Calculated properties

| formula | space group | system | method | remark | result |
|---|---|---|---|---|---|
| rutile titania | - | iridium at the titanium position, net spin 0 μB at charge -1 and 1 μB at charge -2 | HISS | depends on the cell's size; the host also self-traps holes; from an extrapolated curve; such barriers missed their lab check, and real ones can be far lower | Marcus barrier for hole capture in charge state -2 1.27 eV |
| quartz (silicon dioxide) | #154 | complex formed by zirconium at the silicon position and the oxygen self-interstitial, net spin 1 μB at charge -1 and 0 μB at charge -2, in a metastable form at charge -2 | DD-r²SCAN | the carrier changes its orbital on the way; one vibration describes it poorly; other motions may carry the capture; such barriers missed their lab check, and real ones can be far lower | activation barrier for capture of an electron at charge -1, Marcus model 0.37 eV |
| beta-trisilicon tetranitride | - | complex formed by oxygen at an interstitial site and oxygen at an interstitial site, net spin 0 μB at charge -2 and 1 μB at charge -3, in a metastable form at charge -2 | HSE06 | a lower electronic state was found; one charge is never the lowest (negative U); the pair isn't bound at some charges; from an extrapolated curve; such barriers missed their lab check, and real ones can be far lower | activation barrier for capture of an electron at charge -2, Marcus model 0.05 eV |
| wurtzite GaN | P63mc | Sc on Ga's site next to interstitial N, net spin 1 μB at charge +2 and 2 μB at charge +1 | HISS | other motions may carry the capture; the carrier changes its orbital on the way; such barriers missed their lab check, and real ones can be far lower | activation barrier for capture of an electron at charge +2, Marcus model 0.55 eV |
| monoclinic hafnium dioxide | #14 | complex formed by tin at the hafnium position and hydrogen at an interstitial site, net spin 0 μB at charge -1 and 1 μB at charge -2, in a metastable form at charge -1 | r2SCAN | one charge is never the lowest (negative U); the pair isn't bound at some charges; the host also self-traps holes; from an extrapolated curve; such barriers missed their lab check, and real ones can be far lower | Marcus barrier for hole capture in charge state -2 2.11 eV |
| 3C-carborundum | #216 | magnesium at the silicon position, net spin 2 μB at charge 0 and 1 μB at charge -1 | r2SCAN | other motions may carry the capture; the carrier moves to other atoms on the way, and a lower barrier may exist; such barriers missed their lab check, and real ones can be far lower | activation barrier for capture of an electron at charge 0, Marcus model 1.18 eV |
| c-indium sesquioxide | - | osmium at the indium position, on the In site with 6 O neighbours at a mean 2.19 Å, net spin 2 μB at charge +3 and 3 μB at charge +2, in a metastable form at charge +2 | DD-r²SCAN | such barriers missed their lab check, and real ones can be far lower | activation barrier for capture of an electron at charge +3, Marcus model 0.29 eV |
| alpha-Al2O3 | R-3c | C on Al's site next to a vacancy of O, net spin 0 μB at charge +3 and 1 μB at charge +2, in a metastable form at charge +3 | r2SCAN | one charge is never the lowest (negative U); the carrier changes its orbital on the way; such barriers missed their lab check, and real ones can be far lower | activation barrier for capture of an electron at charge +3, Marcus model 0.82 eV; classical hole trapping barrier from configuration-coordinate potential energy curves, defect charge +2 before capture 0.01 eV; Marcus barrier for hole capture in charge state +2 0.00 eV |
| diamond cubic elemental silicon | - | complex formed by substitutional antimony and the silicon self-interstitial, net spin 1 μB at charge +2 and 0 μB at charge +1 | HISS | it has rearranged away from the named sites; the pair isn't bound at some charges; such barriers missed their lab check, and real ones can be far lower | activation barrier for capture of an electron at charge +2, Marcus model 0.63 eV; Marcus barrier for hole capture in charge state +1 0.10 eV |
| beta-Ga2O3 | C2/m | Be on Ga's site, on the Ga site with 4 O neighbours at a mean 1.84 Å, net spin 1 μB at charge 0 and 0 μB at charge -1 | DD-r²SCAN | the carrier changes its orbital on the way; the host also self-traps holes; such barriers missed their lab check, and real ones can be far lower | Marcus barrier for hole capture in charge state -1 0.02 eV |
| ordered Hf0.5Zr0.5O2 | #7 | complex formed by magnesium at the hafnium position and an oxygen monovacancy, on the O site with 2 Hf + 1 Zr neighbours at a mean 2.11 Å, net spin 1 μB at charge +1 and 0 μB at charge 0 | HSE06 | one charge is never the lowest (negative U); from an extrapolated curve; such barriers missed their lab check, and real ones can be far lower | activation barrier for capture of an electron at charge +1, Marcus model 2.46 eV |